DFT results

N6Ti3W in Ia-3, #206 by r2SCAN meta-GGA -> net moment 0.00 μB/atom
Ni2Pd3(103) slab in P4/nmm, #129 by r2SCAN meta-GGA -> surface energy 1.73 J/m2